Task: estimate the rMS-RPBEl result for the (1 1 0) NiCo2Rh surface [P4mm, No. 99] (3.6 Å thick) (remark: doubtful: it includes the strain energy of another functional's geometry).
Answer: surface energy per unit area 2.22 J m⁻²

Q: What does LDA give for the (1 0 1) GaNiZr4 surface [P4/mcc, No. 124] (8.2 Å thick) (remark: doubtful: it includes the strain energy of another functional's geometry)?
A: The surface energy per unit area is 1.92 J m⁻².

Q: What does r2SCAN give for the (0 0 1) Ga2Mg5 surface [C2/c, No. 15] (6.8 Å thick) (remark: doubtful: it includes the strain energy of another functional's geometry)?
A: The surface energy per unit area is 0.80 J m⁻².

Task: estimate the r²SCAN+D3(BJ)-ATM result for the (110) surface of TiRu3P2 [Pmc21] (9.8 Å film).
Answer: surface energy per unit area 2.57 J m⁻²

Q: What does r2SCAN give for the (0 0 1) CrThS3 surface [Pnma, No. 62] (11.7 Å thick) (remark: not the ground state; doubtful)?
A: The surface energy per unit area is 0.89 J m⁻².

Task: estimate the PBEsol result for the (10-10) wurtzite LiBr surface (7.2 Å thick).
Answer: surface energy per unit area 0.18 J m⁻²

Q: What does HSE06 give for the (1 1 0) ZnAgYLa surface [F-43m, No. 216] (12.9 Å thick) (remark: doubtful: it includes the strain energy of another functional's geometry)?
A: The surface energy per unit area is 0.93 J m⁻².

Task: estimate the PBEsol result for the (10-11) Be2CaP2 surface [P-3m1, No. 164] (8.7 Å thick).
Answer: surface energy per unit area 0.59 J m⁻²

Q: What does r²SCAN+D3(BJ)-ATM+SOC give for the (1 1 0) AuBa2P surface [Fm-3m, No. 225] (13.8 Å thick)?
A: The surface energy per unit area is 0.66 J m⁻².

Q: What does vdW-DF-cx give for the (10-10) Ir3V surface [P6_3/mmc, No. 194] (9.4 Å thick) (remark: doubtful: it includes the strain energy of another functional's geometry)?
A: The surface energy per unit area is 3.42 J m⁻².

Q: What does r²SCAN+D3(BJ) give for the (10-10) surface of Sc2Pd3Al [P-3m1] (7.8 Å film)?
A: The surface energy per unit area is 1.87 J m⁻².

Q: What does EAM (force field) give for the (1 0 0) Ag3Co5 surface [Imm2, No. 44] (3.9 Å thick)?
A: The surface energy per unit area is 1.58 J m⁻².

Q: What does r²SCAN+D4 give for the (0001) hcp Ca surface [P6_3/mmc, No. 194] (12.8 Å thick) (remark: doubtful: it includes the strain energy of another functional's geometry)?
A: The surface energy per unit area is 0.52 J m⁻².

Q: What does r2SCAN give for the (1 0 0) PtSiS surface [Pca2_1, No. 29] (11.5 Å thick)?
A: The surface energy per unit area is 1.36 J m⁻².

Q: What does PET-MAD-S 1.6 (machine-learned potential) give for the (0001) Ga4Ir2Sc surface [R-3m, No. 166] (20.7 Å thick)?
A: The surface energy per unit area is 1.51 J m⁻².

Q: What does r2SCAN give for the (1 0 0) CoTa2Si2 surface [C2/m, No. 12] (4.2 Å thick)?
A: The surface energy per unit area is 2.63 J m⁻².